First-principles data

[GGA-PBEsol] α-cristobalite SiO2(101) surface with 4.9 single silanol groups per nm², band of the umbrella of CH3 bonded to Mo (one mode per cell) at the reacting site after the step O-MoCl4* + AlMe3 → O-MoMeCl3* + AlMe2Cl (earlier: MoCl5 binds at O-H and loses Cl as HCl), 1.6 nm² per periodic cell (remark: not checked against measurements; the product may have lower forms): integrated IR absorption intensity per cell, polarised along the surface normal = 9.3 km/mol
[r2SCAN+rVV10] Ru(0001) with no preadsorbed species, band of the C-H stretch of CH3 bonded to C (the higher in wavenumber of 2 such; one mode per cell) at the reacting site after the step AlMe2(OiPr) → AlMe(OiPr)* + Me*, 1.0 nm² per periodic cell (remark: not checked against measurements; the product may have lower forms): integrated IR absorption intensity per cell, polarised along the surface normal = 15 km/mol
[GGA-PBEsol] aminated monoclinic HfO2(001), with 3.8 bridging NH2 and 3.8 bridging OH per nm², band of the symmetric C-H stretch of CH3 bonded to Si (3 modes per cell) at the reacting site after the step N-H* + SiMe3(NMe2) → N-SiMe3* + HNMe2, 1.1 nm² cell (remark: not checked against measurements; the product may have lower forms): integrated IR absorption intensity per cell, polarised along the surface normal = 3.0 km/mol
[rev-vdW-DF2] Si(001)-(2×1) surface terminated with hydrogen except at the reaction site, band of the C-H stretch of CH bonded to C and Si (2 modes per cell) at the reacting site after the step C2H2(g) → C2H2* (at the two atoms of one dimer (bare Si and bare Si)), 2.4 nm² per periodic cell (remark: not checked against measurements; the product may have lower forms): integrated IR absorption intensity per cell, polarised along the surface normal = 15 km/mol